Calculated properties

LiAg2SbS4 in I-4, +1% uniaxial strain along [110]; PBEsol+D3(BJ); calculated band gap: 0.83 eV
AlB2-type YB$_2$; HSE06; calculated band gap: 0.00 eV [experimental value: band gap 0 eV (metallic, no gap)]